Simulation summary

| compound | symmetry | functional | remark | result |
|---|---|---|---|---|
| monoclinic Y2Mg2Pd3 | C2/m, monoclinic | r²SCAN | - | optical dielectric constant (real part, 633 nm) -7.4; absorptive part ε_2 of the complex permittivity for 633 nm light 11 |
| cubic ScNbFe2 | Fm-3m, cubic | r²SCAN+SOC | - | Fe orbital moment for magnetization along the c axis 0.038 Bohr magnetons; orbital moment μ_L of Fe for spins parallel to the a axis 0.037 Bohr magnetons |
| triclinic TlPbMnCl6 | P1, triclinic | r²SCAN+U+rVV10 | - | average spin moment per Mn atom including induced moments 4 Bohr magnetons |
| rhombohedral Na3Sc3PuS8 | R-3m, rhombohedral | r²SCAN | - | m_e* 7.50 m_0 |
| La6ZnSe5 | C2/m | r²SCAN+rVV10 | - | Fermi-level density of states 0.51 per eV per atom |
| RbTlCeCl6 | P-31c | r²SCAN+rVV10 shifted to the HSE06 gap | - | refractive index extrapolated to infinite wavelength 1.83; ion-clamped dielectric constant 3.35; 589 nm refractive index 1.94; long-wavelength refractive-index anisotropy 0.050; birefringence at 589 nm 0.059; direct optical absorption onset E_onset at 1 μm⁻¹ 2.63 eV |
| Ni3P | P42/n | r²SCAN | metallic, and in good metals electrons carry most of the heat | bulk modulus divided by modulus of rigidity 3.72; longitudinal sound velocity 6.09 km s⁻¹; speed of sound (transverse waves) 2.71 km s⁻¹; mean acoustic wave velocity 3.06 km s⁻¹; Debye characteristic temperature 414 K; κ_min 1.3 W/m-K |
| monoclinic Li2Np2VS6 | C2/m, monoclinic | r²SCAN | - | m_e* 10.00 m_0 |
| Mg2PdCuGa4 | Amm2 | r²SCAN | - | CIE 1976 lightness 82; a* value 0.00; CIELAB b* -2; C* (CIELAB color) 2 |
| monoclinic AcIrF7 | P21, monoclinic | r²SCAN | - | hole effective density of states (Nv) at 300 K 1.6e+21 per cm³; spacing between the uppermost valence band and the next one of like spin 0.00 eV; absolute energy difference between the majority- and minority-spin VBMs 0.26 eV |
| tetragonal ZrRh2Al5 | I4/mmm, tetragonal | r²SCAN | - | mean imaginary dielectric constant ε₂ due to interband transitions at wavelengths of 800 to 2500 nm 23 |
| monoclinic La6Si2AsI3 | C2/m, monoclinic | r²SCAN+rVV10 | - | La 5d PDOS at E_F (states/eV/La atom) 0.77; La 4f PDOS at E_F (states/eV/La atom) 0.081; Si 3p PDOS at E_F (states/eV/Si atom) 0.080; As 4s PDOS at E_F (states/eV/As atom) 0.001; As 4p PDOS at E_F (states/eV/As atom) 0.041; I 5p PDOS at E_F (states/eV/I atom) 0.043 |
| triclinic BiCuW2O8 | P-1, triclinic | r²SCAN | - | occupation n_6s per Bi atom 1.8; DOS-weighted average of E − E_VBM over occupied Bi 6s states -9.83 eV; occupation n_6p per Bi atom 1.1; DOS-weighted average of E − E_VBM over occupied Bi 6p states -6.23 eV; occupation n_3d per Cu atom 9.6; DOS-weighted average of E − E_VBM over occupied Cu 3d states -0.77 eV |
| tetragonal Sc2CoNi | P4/mmm, tetragonal | r²SCAN | - | Sc local moment -0.20 Bohr magnetons; Co local moment 1.32 Bohr magnetons; Ni local moment 0.37 Bohr magnetons |
| orthorhombic TlOF | Pnma, orthorhombic | r²SCAN | - | electron DOS mass m_de 0.32 m_0; effective density of states in the conduction band at 300 K 4.5e+18 per cm³; gap to the next-higher conduction band 3.46 eV; m_h 2.2 m_0; hole density-of-states effective mass 6.4 m_0; hole effective density of states (Nv) at 300 K 4.1e+20 per cm³ |
| tetragonal MnPd5Al | P4/mmm, tetragonal | r²SCAN | - | incompressibility 149 GPa |